First-principles data

WC gives BaMgAsF (P4/nmm) a theoretical Eg^dir of 1.514 eV.
PBEsol gives Y2InGaO6 (P-6m2) (+1% uniaxial strain along [1-100]) a theoretical Eg^dir of 2.621 eV.
LDA gives Y2TaNbO8 (C2) (-1.5% biaxial strain in the (100) plane) (remark: doubtful) a hole conductivity effective mass (directional harmonic mean) of 1.971 m₀.
r2SCAN predicts that Sn2SiGeO8 (Pmmn) has an E_f of -2.05 eV/atom.
PET-OMat-S (machine-learned potential) predicts that GdFeGa2 (Cmmm) has an arithmetic mean of the Voigt and Reuss shear moduli of 38.11 GPa and a polycrystalline Young's modulus (Hill) of 97.33 GPa.
PBEsol gives a sheet of MnBi2S4 a conduction band minimum below the vacuum level of 4.68 eV.
r2SCAN+SOC predicts that SnWO5 (Pmc2_1) has an electron effective mass m* of 1.25 m₀.
PBE0@PBE gives α-platinic oxide (P-3m1) a theoretical Eg^dir of 4.150 eV.